Calculated properties

GeSi3O8 in Cc, (22-1) surface by r2SCAN meta-GGA (remark: perhaps lowered by a distortion) => surface energy σ 1.78 J/m²
VW₄Ge₂Si in No. 140, (100) surface by r2SCAN meta-GGA => surface energy σ 2.08 J/m²
Li₃B₂N₂ in No. 71, (001) surface by r2SCAN+rVV10 => surface energy σ 0.64 J/m²
Hf₃NbC₄ in No. 65, (010) surface by r2SCAN meta-GGA => surface energy σ 1.77 J/m²
BaLa₂O₄ in No. 63, (131) surface by r2SCAN meta-GGA => surface energy σ 0.76 J/m²
Tl₆HgMoP₈O₁₆F₁₆ in No. 12, (100) surface by r2SCAN+rVV10 => surface energy σ 0.12 J/m²
Zr₃Pt₄As₄ in No. 215, (110) surface by r2SCAN meta-GGA => surface energy σ 1.47 J/m²
Sc₆UN₈ in No. 225, (211) surface by r2SCAN meta-GGA => surface energy σ 1.94 J/m²